Simulation summary

[r2SCAN] Ga3AlSb4 in R3m, Sn substituting for Ga (site 1 of 3), 1 in 12 (remark: doubtful): substitution energy = 1.07 eV